crystal, space group, method, remark, energy of mixing from CoAg3Al4 and CoAg3Ti4 in the C222 structure [meV/atom]
CoAg3TiAl3, P2, MACE-MPA-0 (machine-learned potential), doubtful: the cell and its end members may not have kept one structure, -23.68
orthorhombic CoAg₃Ti₂Al₂, C222, LDA, doubtful: it includes the strain energy of another functional's geometry, -68.25